Simulation summary

Mn2HF3 in P-42_1m | r2SCAN+U | formation energy: -2.18 eV per atom
ThMnCuSi2 in P4_2/mmc | r2SCAN | formation energy: -0.61 eV per atom
Cu3AsS3 in R3c | r2SCAN | formation energy: -0.22 eV per atom [experimental value: Cu3AsS3 (phase not stated): formation enthalpy -163.9 kJ/mol, or -0.2427 eV/atom (298 K, EMF)]
NiThI in P-3m1 | r2SCAN+rVV10 | formation energy: -0.86 eV per atom
BaSr2Bi2 in P-3m1 | r2SCAN+rVV10 | formation energy: -1.13 eV per atom
BaFe4O7 in Pm | r2SCAN+U | formation energy: -1.86 eV per atom
BaMg15Se16 in I-43m | r2SCAN | formation energy: -1.48 eV per atom
silver(II) hexafluoroantimonate (AgSb2F12) in P-1 | r2SCAN+rVV10 | formation energy: -2.26 eV per atom